orthorhombic CdO2Zn [Cmmm] by DFT-HSE06 -> calculated widest gap near the Fermi level 1.575 eV, calculated gap between filled and empty levels 1.575 eV
orthorhombic MoSi3Ti4 [Cmmm], neutral Si antisite on the Mo site (SiMo), relative to the pure elements, supercell of 32 atoms by DFT-HSE06 (remark: doubtful: it includes the strain energy of another functional's geometry) -> formation energy 0.77 eV
monoclinic AlIn2P3 [Pm], neutral P antisite on the Al site (PAl) (site 2 of 2), supercell of 24 atoms by DFT-r2SCAN -> calculated gap between filled and empty levels 0.000 eV
monoclinic AsLa2PPdPt [Cm] by WC (remark: doubtful: it includes the strain energy of another functional's geometry) -> energy of mixing from La2PtPdP2 and La2PtPdAs2 in the P-6m2 structure -1.414 meV/atom
tetragonal Ni4Rh [I4/m], (1 1 0) surface, 11.9 Å thin film by DFT-PBEsol -> surface energy 2.76 J/m2
PrTeCl [P4/nmm], (100) surface, 4.4 Å film by PBEsol+U (remark: doubtful: it includes the strain energy of another functional's geometry) -> surface energy 0.51 J/m2
monoclinic Hf2Ni2Zn3 [C2/m], (1 0 0) surface, 8.2 Å thin film by DFT-PBEsol -> work function 3.90 eV
monoclinic AuIn6Pd5 [P2/m], neutral Pd-site vacancy (VPd) (site 2 of 3), relative to the pure elements, supercell of 24 atoms by r2SCAN-L (remark: doubtful: it includes the strain energy of another functional's geometry) -> formation energy 0.74 eV
Ag4TeSeS6 [P1] by DFT-r2SCAN -> volume 23.0 Å³/atom
hexagonal Ge3Sc [P63/mmc] by PET-MAD-S 1.6 (machine-learned potential) -> volume 18.4 Å³/atom
trigonal CuPd2Sc3 [P-3m1] by DFT-HSE06 -> calculated band gap 0.00 eV
Bi2I2SSe, Cl at the I position (ClI) (site 2 of 2) in a sheet, on 1 of 12 sublattice sites by DFT-HSE06 (remark: doubtful) -> electron affinity 4.40 eV
orthorhombic Pb2SeTe [Pmn21], (0 1 0) surface, 12.6 Å thin film by DFT-HSE06 -> mean distance to the nearest neighbour 2.957 Å, distance between the film's outermost nuclei 9.495 Å, shortest distance between two atoms 2.845 Å
breathing pyrochlore Cr4CuInS8, As at the S position (AsS) (next to 3 Cr and 1 In), on 1 of 16 sublattice sites by PBEsol+DMFT -> largest lasting moment of a d shell in the paramagnet 3.175 μB, largest instantaneous moment of a d shell 3.396 μB
monoclinic Br2Cl4Cs2Hf [C2/m], (0 0 1) surface, 12.2 Å thin film by DFT-r2SCAN -> ionization energy 6.75 eV
β-SiZr [Cmcm], Ga at the Si position (GaSi), on 1 of 12 sublattice sites by DFT-r2SCAN -> density of states within about 0.4 eV of the Fermi level 0.302 states/eV per atom